First-principles data

free-standing (011) slab of monoclinic (P21/c) HfO2 with 8 cation layers, bare slab subjected to a biaxial strain of -1.5%; LDA on r2SCAN+rVV10 geometries (remark: not checked against measurements); specific surface energy (mean of both faces, relative to the equally strained crystal) 1.92 J m⁻²; E − E_bulk(monoclinic P21/c, unstrained) 542.0 meV per cation; E_bulk(parent crystal, same strain) − E_bulk(monoclinic P21/c, unstrained) 1.2 meV per cation; absolute value of the vacuum-level discontinuity across the film 0.00 eV